PrYCl$_3$ [C2/m] by r²SCAN+rVV10 (remark: 4f levels left out) → calculated band gap 0.69 eV
ScZr$_2$Ni$_3$Al$_3$ [Amm2] by r2SCAN meta-GGA → states at the Fermi level per eV per atom of its element (Sc 3d) 0.50, states at the Fermi level per eV per atom of its element (Zr 4d) 0.65, states at the Fermi level per eV per atom of its element (Ni 3d) 0.33, states at the Fermi level per eV per atom of its element (Al 3p) 0.33
La$_3$PtNTe [P2$_1$/m] by r²SCAN+rVV10 → absorption of a small sphere in water (400 to 700 nm) 9.1 μm²/μm³, absorption of a small sphere in water (700 to 1350 nm) 12 μm²/μm³
Mg2Pd2Al3 [C2/m] by r2SCAN meta-GGA → plasma frequency 5.49 eV, rms Fermi velocity 8.68 ×10⁵ m/s, resistivity times mean free path 15.3 ×10⁻¹⁶ Ω m², lowest plasma frequency 4.04 eV, highest plasma frequency 6.82 eV, resistivity times mean free path along best axis 10.7 ×10⁻¹⁶ Ω m²